Calculated properties

monoclinic indium gallium zinc oxide (InGaZnO$_{4}$) (space group P2/m), zinc-on-gallium antisite, Ga and Zn ordered in rows, charge +1, spin 1, about Cs symmetry, nucleus: In with 6 O at 2.15 to 2.23 Å, 4.66 Å from the atom with the most spin / PBEsol on HSE06 geometries (remark: the isotropic part lacks core polarization) / isotropic ¹¹⁵In hyperfine coupling a: -24.5 MHz / axial ¹¹⁵In hyperfine coupling b (A∥ = a + 2b): 0.41 MHz
bixbyite In2O3 (space group Ia-3), Mn on In's site, charge 0, spin 2, on the In site with 6 O at a mean 2.19 Å, about C2 symmetry, nucleus: In with 6 O at 2.13 to 2.25 Å, 3.31 Å from the atom with the most spin, mean of 2 alike / DD-PBE0 on HSE06 geometries (remark: the isotropic part lacks core polarization) / isotropic ¹¹⁵In hyperfine coupling a: 23.0 MHz / axial ¹¹⁵In hyperfine coupling b (A∥ = a + 2b): 1.02 MHz